Calculated properties

Crystal & Symmetry & System & Method & Remark & Result \\
\hline
amorphous In-Zn oxide (In:Zn = 1:1) & - & Zn atom (neighbours O at 1.93, 1.94 and 1.97 Å; H at 1.67 Å; nearest metal Zn at 2.72 Å; 1.67 Å from the defect) at an O vacancy holding two H (charge 0; as two H on metals; the missing O was bonded to 3 In; nearest metals In at 1.9 Å, In at 2.3 Å, In at 2.4 Å, Zn at 3.2 Å and Zn at 3.3 Å) & HSE06 ΔSCF on r2SCAN geometries & not checked against measurements; a learned potential made the glass; includes a lasting rearrangement of the glass & Zn 2p core-level binding energy shift relative to the Zn average in the defect-free film -0.21 eV \\
amorphous In-Ga-Zn oxide (In:Ga:Zn = 2:1:3) & - & Zn atom (neighbours O at 1.89, 1.91 and 1.99 Å; H at 1.81 Å; nearest metal Ga at 2.96 Å; 1.8 Å from the defect) at an O vacancy holding one H (charge +1; as H on metal; the missing O was bonded to 2 In and 2 Zn; nearest metals Zn at 2.0 Å, In at 2.1 Å, In at 2.4 Å, Zn at 2.5 Å and Zn at 3.5 Å) & HSE06 ΔSCF on r2SCAN geometries & not checked against measurements; a learned potential made the glass; without the cell's charged background, about 0.2 eV higher per unit of positive charge & Zn 2p core-level binding energy shift relative to the Zn average in the defect-free film 0.61 eV \\
amorphous In-Ga-Zn-O (In:Ga:Zn = 1:4:1) & - & random atom, defect-free & r2SCAN ΔSCF & not checked against measurements; a learned potential made the glass & Zn 2p core-level shift (CLS) averaged over the 9 sites with 4 O as bonded neighbours and referenced to the mean Zn binding energy in the defect-free film 0.01 eV; Zn 2p core-level shift (CLS) averaged over the 7 sites with 5 O as bonded neighbours and referenced to the mean Zn binding energy in the defect-free film -0.11 eV \\
amorphous In-Zn oxide (In:Zn = 5:1) & - & Zn atom (neighbours O at 1.87, 1.92, 1.96 and 2.21 Å; nearest metal Zn at 2.60 Å; 2.49 Å from the defect) at an O vacancy (charge +2; the missing O was bonded to 1 In and 2 Zn; nearest metals In at 2.2 Å, Zn at 2.3 Å, Zn at 2.5 Å, In at 3.2 Å and In at 3.7 Å) & r2SCAN ΔSCF & not checked against measurements; a learned potential made the glass; without the cell's charged background, about 0.2 eV higher per unit of positive charge & Zn 2p core-level binding energy shift relative to the Zn average in the defect-free film 0.44 eV \\
amorphous In-Zn-O with In:Zn = 1:2 & - & metal with a share of the trapped electrons at an O vacancy (charge 0) & r2SCAN ΔSCF & not checked against measurements; a learned potential made the glass; some sites may ionize in a larger cell; some sites aren't minima in HSE06; some sites include a lasting rearrangement of the glass & Zn 2p core-level shift (CLS) averaged over the 19 sites with 3 O as bonded neighbours and referenced to the mean Zn binding energy in the defect-free film 0.07 eV \\
amorphous In$_{3}$GaZn$_{2}$O$_{8}$ capped with amorphous Al$_{2}$O$_{3}$ & - & Zn atom (bonded to 4 O at 1.90 to 2.02 Å; 3.4 Å from the defect's centre; 1.9 Å into the amorphous In3GaZn2O8 from the interface) at an O vacancy with added 2 H (charge +4; 2.3 Å into the amorphous In3GaZn2O8 from the interface) in a stack & PBEsol ΔSCF on HSE06 geometries & atoms' shifts narrowly missed their lab check; one small model of the interface; includes a wider rearrangement of the stack; an unsure alignment; the passivant doesn't stay bonded at the defect; the defect has rebonded away from its first site & core-level shift (CLS) of Zn 2p from its mean binding energy inside the pristine (defect-free) amorphous In$_{3}$GaZn$_{2}$O$_{8}$ 0.17 eV; Zn 2p ΔBE (initial-state part, ref. mean BE inside a-In$_{3}$GaZn$_{2}$O$_{8}$ without the defect) 0.12 eV; final-state term in ΔE$_{B}$(Zn 2p), taking the interior mean of the defect-free amorphous In$_{3}$GaZn$_{2}$O$_{8}$ as zero 0.05 eV \\
amorphous Ga-Zn oxide (Ga:Zn = 1:5) & - & Zn atom (neighbours O at 1.93, 1.99 and 2.13 Å; H at 1.61 Å; nearest metal Ga at 2.69 Å; 1.61 Å from the defect) at an O vacancy holding one H (charge -1; as H on metal; the missing O was bonded to 1 Ga and 3 Zn; nearest metals Ga at 1.6 Å, Zn at 1.8 Å, Zn at 2.1 Å, Zn at 2.7 Å and Ga at 3.2 Å) & LAK ΔSCF on r2SCAN geometries & not checked against measurements; a learned potential made the glass; metals trap two of the electrons, and in HSE06 such forms are almost never as stable as charge +1; without the cell's charged background, about 0.2 eV higher per unit of positive charge & Zn 2p core-level binding energy shift relative to the Zn average in the defect-free film 0.34 eV \\
amorphous In-Ga-Zn-O (In:Ga:Zn = 1:1:4) & - & metal with a share of the trapped electrons at an O vacancy holding one H (charge -1; with two electrons trapped on metals) & LAK ΔSCF on r2SCAN geometries & not checked against measurements; a learned potential made the glass; without the cell's charged background, about 0.2 eV higher per unit of positive charge; most sites may ionize in a larger cell; some sites include a lasting rearrangement of the glass; most sites are probably less stable than at charge +1 & minimum Zn 2p core-level shift (CLS) across 14 Zn sites, referenced to the mean Zn binding energy in the defect-free film -0.34 eV; Zn 2p core-level binding energy shift relative to the Zn average in the defect-free film (maximum over 14 sites where the atom is Zn) 0.37 eV; Zn 2p core-level shift (CLS) averaged over the 9 sites with 3 O as bonded neighbours and referenced to the mean Zn binding energy in the defect-free film -0.04 eV \\
amorphous In$_{3}$GaZn$_{2}$O$_{8}$ capped with amorphous HfO$_{2}$ & - & Zn atom (bonded to 3 O at 1.82 to 1.93 Å; 3.4 Å from the defect's centre; 1.6 Å into the amorphous In3GaZn2O8 from the interface) at an O vacancy with 2 Al in place of 2 Hf beside it (charge 0; 1.1 Å into the amorphous HfO2 from the interface) in a stack & HSE06 ΔSCF & atoms' shifts narrowly missed their lab check; one small model of the interface; includes a wider rearrangement of the stack; atoms move off their sites & Zn 2p core-level shift relative to the same atom in the defect-free structure 1.04 eV \\
zinc-blende ZnSe & F-43m & Cl on Se's site next to a vacancy of Zn, charge -1, atom: Zn with 3 Se at 2.43 to 2.44 Å and 1 Cl at 2.48 Å, 2.5 Å from the defect & r2SCAN ΔSCF & such values missed their lab check, which had only other elements & E$_{B}$(Zn 2p) − E$_{B}$(Zn 2p, perfect crystal) 0.07 eV; Zn 2p initial-state CLS vs. defect-free bulk -0.09 eV; ΔE$_{B}$(Zn 2p) due to final-state effects (vs. the pristine host) 0.16 eV \\
amorphous In-Ga-Zn-O (In:Ga:Zn = 1:1:2) & - & Zn atom (neighbours O at 1.90, 1.96 and 2.00 Å; H at 1.64 Å; nearest metal Zn at 2.70 Å; 1.64 Å from the defect) at an O vacancy with one H 3.1 Å away (charge -1; as H on metal; the missing O was bonded to 1 In, 1 Ga and 2 Zn; the metals nearest to the vacant site are In at 1.7 Å, In at 2.1 Å, Zn at 2.2 Å, Ga at 2.7 Å and Zn at 3.2 Å) & r2SCAN ΔSCF & not checked against measurements; a learned potential made the glass; metals trap two of the electrons, and in HSE06 such forms are almost never as stable as charge +1; includes a lasting rearrangement of the glass; without the cell's charged background, about 0.2 eV higher per unit of positive charge & Zn 2p core-level binding energy shift relative to the Zn average in the defect-free film -0.21 eV \\
amorphous Ga-Zn oxide (Ga:Zn = 1:2) & - & Zn atom (with a share of the trapped electrons; neighbours O at 2.00, 2.13 and 2.19 Å; nearest metal Ga at 2.70 Å; 1.56 Å from the defect) at an O vacancy (charge 0; the missing O was bonded to 1 Ga and 2 Zn; nearest metals Zn at 1.6 Å, Zn at 1.6 Å, Ga at 1.6 Å, Zn at 3.3 Å and Zn at 3.4 Å) & LAK ΔSCF on r2SCAN geometries & not checked against measurements; a learned potential made the glass & Zn 2p core-level binding energy shift relative to the Zn average in the defect-free film 0.54 eV \\
amorphous In-Zn-O with In:Zn = 1:3 & - & Zn atom (neighbours O at 1.86, 1.89 and 1.94 Å; nearest metal Zn at 3.04 Å; 2.13 Å from the defect) at an O vacancy (charge +2; the missing O was bonded to 1 In and 3 Zn; nearest metals Zn at 2.1 Å, Zn at 2.1 Å, In at 2.5 Å, Zn at 2.8 Å and In at 3.3 Å) & r2SCAN ΔSCF & not checked against measurements; a learned potential made the glass; without the cell's charged background, about 0.2 eV higher per unit of positive charge & Zn 2p core-level binding energy shift relative to the Zn average in the defect-free film 0.91 eV \\
amorphous In-Ga-Zn-O (In:Ga:Zn = 2:1:1) & - & Zn atom (neighbours O at 1.94, 2.06 and 2.13 Å; H at 1.61 Å; nearest metal Zn at 2.83 Å; 1.61 Å from the defect) at an O vacancy with one H 2.1 Å away (charge -1; as H on metal; the missing O was bonded to 2 Ga and 1 Zn; the metals nearest to the vacant site are Ga at 1.6 Å, Zn at 1.9 Å, Ga at 1.9 Å, Ga at 2.7 Å and Zn at 3.4 Å) & LAK ΔSCF on r2SCAN geometries & not checked against measurements; a learned potential made the glass; it may ionize in a larger cell; metals trap two of the electrons, and in HSE06 such forms are almost never as stable as charge +1; without the cell's charged background, about 0.2 eV higher per unit of positive charge & Zn 2p core-level binding energy shift relative to the Zn average in the defect-free film 0.44 eV \\
amorphous In-Ga-Zn oxide (In:Ga:Zn = 5:1:6) & - & Zn atom (neighbours O at 1.99, 2.01 and 2.12 Å; H at 1.87 Å; nearest metal Zn at 2.64 Å; 1.87 Å from the defect) at an O vacancy with one H 2.1 Å away (charge -1; as H on metal; the missing O was bonded to 2 In and 2 Zn; the metals nearest to the vacant site are In at 1.4 Å, Zn at 2.2 Å, Zn at 2.6 Å, Zn at 2.7 Å and In at 2.7 Å) & r2SCAN ΔSCF & not checked against measurements; a learned potential made the glass; the structure isn't a minimum in HSE06; it may ionize in a larger cell; metals trap two of the electrons, and in HSE06 such forms are almost never as stable as charge +1; without the cell's charged background, about 0.2 eV higher per unit of positive charge & Zn 2p core-level binding energy shift relative to the Zn average in the defect-free film 0.20 eV \\
amorphous In-Ga-Zn-O (In:Ga:Zn = 1:3:6) & - & Zn atom (neighbours O at 1.93, 1.99 and 2.00 Å; H at 1.65 Å; nearest metal Zn at 2.84 Å; 1.65 Å from the defect) at an O vacancy holding one H (charge -1; as H on metal; the missing O was bonded to 1 In, 1 Ga and 2 Zn; nearest metals Zn at 1.9 Å, Zn at 2.0 Å, Ga at 2.0 Å, In at 2.2 Å and Zn at 2.8 Å) & HSE06 ΔSCF on r2SCAN geometries & not checked against measurements; a learned potential made the glass; it may ionize in a larger cell; metals trap two of the electrons, and in HSE06 such forms are almost never as stable as charge +1; without the cell's charged background, about 0.2 eV higher per unit of positive charge & Zn 2p core-level binding energy shift relative to the Zn average in the defect-free film 0.19 eV \\
amorphous In-Ga-Zn-O (In:Ga:Zn = 3:1:2) & - & Zn atom (neighbours O at 1.97, 2.00, 2.04, 2.11 and 2.13 Å; nearest metal In at 3.10 Å; 2.47 Å from the defect) at interstitial H (charge +1; as a hydroxyl; nearest metals Zn at 2.3 Å, Zn at 2.5 Å, Zn at 2.8 Å, Ga at 3.1 Å and Zn at 3.1 Å) & r2SCAN ΔSCF & not checked against measurements; a learned potential made the glass; without the cell's charged background, about 0.2 eV higher per unit of positive charge & Zn 2p core-level binding energy shift relative to the Zn average in the defect-free film -0.22 eV \\
amorphous Ga-Zn-O with Ga:Zn = 2:1 & - & Zn atom (neighbours O at 1.87, 1.98, 1.99 and 2.10 Å; nearest metal Ga at 2.77 Å), defect-free, quenched sample 7 & HSE06 ΔSCF on r2SCAN geometries & not checked against measurements; a learned potential made the glass & Zn 2p core-level binding energy shift relative to the Zn average in the defect-free film 0.45 eV \\
amorphous In-Ga-Zn-O (In:Ga:Zn = 1:2:1) & - & Zn atom (neighbours O at 1.90, 2.00, 2.01 and 2.08 Å; nearest metal Ga at 2.79 Å; 2.09 Å from the defect) at an O vacancy (charge +2; the missing O was bonded to 1 In and 2 Zn; nearest metals Zn at 2.0 Å, In at 2.0 Å, Zn at 2.1 Å, Ga at 3.5 Å and In at 3.7 Å) & r2SCAN ΔSCF & not checked against measurements; a learned potential made the glass; includes a lasting rearrangement of the glass; without the cell's charged background, about 0.2 eV higher per unit of positive charge & Zn 2p core-level binding energy shift relative to the Zn average in the defect-free film 0.90 eV \\